Computed values

* amorphous SiO2 with 4.1 OH per 100 Å² of surface, reaction [C4H12NSi]* + Ru(C6H6)(chd) → [C4H12NSi]Ru(C6H6)* + chd (Ru(C6H6)(chd) = (benzene)(1,3-cyclohexadiene)ruthenium) at a full inhibitor layer of bis(dimethylamino)dimethylsilane (bound by SiMe2(NMe2)2 + H* → SiC4H12N* + C2H7N; 2.1 per nm²), less one molecule per cell,, 1.45 nm² supercell, gas pressure 10 Pa: transition-state theory on ωB97M-V//r2SCAN+rVV10 (remark: not checked against measurements; a spectator ligand has slipped on or left its metal; an unconfirmed saddle; one patch of a glass that a learned potential made; the reference layer relaxed to a lower form; the slab has a lower form; with estimated vibrations) log10 of the net turnover frequency in s⁻¹ at 150 °C, neglecting competing reactions -25.6, log10 of the net turnover frequency in s⁻¹ at 250 °C, neglecting competing reactions -21.0, log10 of the net turnover frequency in s⁻¹ at 350 °C, neglecting competing reactions -17.8
* amorphous Al2O3 with 7.2 OH per 100 Å² of surface, reaction AlMe3 → AlMe2* + Me* (AlMe3 = trimethylaluminium) at a full inhibitor layer of bis(dimethylamino)dimethylsilane (bound by SiMe2(NMe2)2 + H* → SiC4H12N* + C2H7N; 1.8 per nm²), less one molecule per cell,, 1.11 nm² supercell, gas pressure 10 Pa: transition-state theory on rev-vdW-DF2//r2SCAN+rVV10 (remark: not checked against measurements; one patch of a glass that a learned potential made; the product can fall back, so it assumes a further step that takes 1 s; the slab has a lower form; with estimated vibrations) log10 of the net turnover frequency in s⁻¹ at 150 °C, neglecting competing reactions 0.6, log10 of the net turnover frequency in s⁻¹ at 250 °C, neglecting competing reactions -0.1, log10 of the net turnover frequency in s⁻¹ at 350 °C, neglecting competing reactions -2.5
* bare Ru(0001), reaction HfCp(NMe2)3 → Hf(C5H5)(NMe2)2* + NMe2* (HfCp(NMe2)3 = (cyclopentadienyl)tris(dimethylamido)hafnium) at a full inhibitor layer of butylphosphonic acid (bound by BuPO3H2 → PC4H10O3* + ½ H2; 5.7 per nm²), 1.57 nm² cell, gas at 10 Pa: transition-state theory on r2SCAN+rVV10 (remark: not checked against measurements; a surface atom is drawn up, over an unknown barrier; from a constrained structure, not a true saddle; the final products' energy is unknown; the reference layer relaxed to a lower form; the top may be a constrained point on the way into the layer; with estimated vibrations) log10 of the net turnover frequency in s⁻¹ at 150 °C, neglecting competing reactions -76.5, log10 of the net turnover frequency in s⁻¹ at 250 °C, neglecting competing reactions -63.2, log10 of the net turnover frequency in s⁻¹ at 350 °C, neglecting competing reactions -54.2
* amorphous Si3N4, surface groups: 4.3 NH2/nm² + 4.3 NH/nm², reaction [C5HF6O2]* + Hf(NMe2)4 → NMe2* + [C5HF6O2]Hf(NMe2)3 (Hf(NMe2)4 = tetrakis(dimethylamido)hafnium) at a full inhibitor layer of hexafluoroacetylacetone (enol) (bound by Hhfac + NH2* → C5HO2F6* + NH3; 1.7 per nm²), 1.16 nm² supercell, gas pressure 10 Pa: transition-state theory on HSE06-D3(BJ)//r2SCAN+rVV10 (remark: not checked against measurements; its edge-sharing tetrahedra may be unusually reactive; one patch of a glass that a learned potential made; the slab has a lower form; with estimated vibrations) log10 of the net turnover frequency in s⁻¹ at 150 °C, neglecting competing reactions -28.9, log10 of the net turnover frequency in s⁻¹ at 250 °C, neglecting competing reactions -24.6, log10 of the net turnover frequency in s⁻¹ at 350 °C, neglecting competing reactions -21.7
* bare W(110), reaction Hf(NMe2)4 → C8H23HfN4* + H* (by C-H scission; Hf(NMe2)4 = tetrakis(dimethylamido)hafnium) at a full inhibitor layer of butyl(dimethylamino)dimethylsilane (bound by SiMe2(nBu)(NMe2) → SiC8H20N* + ½ H2; 2.0 per nm²), 1.48 nm² cell, gas at 10 Pa: transition-state theory on r2SCAN+rVV10 (remark: not checked against measurements; an unconfirmed saddle; assumes that the H is carried off; the inhibitors move aside, over an unknown barrier; with estimated vibrations) log10 of the net turnover frequency in s⁻¹ at 150 °C, neglecting competing reactions -12.3, log10 of the net turnover frequency in s⁻¹ at 250 °C, neglecting competing reactions -11.3, log10 of the net turnover frequency in s⁻¹ at 350 °C, neglecting competing reactions -10.5
* amorphous HfO2 with 6.7 OH per 100 Å² of surface, reaction O-H* + HfCp(NMe2)3 → O-Hf(C5H5)(NMe2)2* + HNMe2 (HfCp(NMe2)3 = (cyclopentadienyl)tris(dimethylamido)hafnium) at a full inhibitor layer of butylphosphonic acid (bound by BuPO3H2 + OH* → PC4H10O3* + H2O; 3.3 per nm²), less one molecule per cell,, 1.19 nm² supercell, gas pressure 10 Pa: transition-state theory on rev-vdW-DF2//r2SCAN+rVV10 (remark: not checked against measurements; from a constrained structure, not a true saddle; one patch of a glass that a learned potential made; with estimated vibrations) log10 of the net turnover frequency in s⁻¹ at 150 °C, neglecting competing reactions 1.1, log10 of the net turnover frequency in s⁻¹ at 250 °C, neglecting competing reactions -0.4, log10 of the net turnover frequency in s⁻¹ at 350 °C, neglecting competing reactions -1.5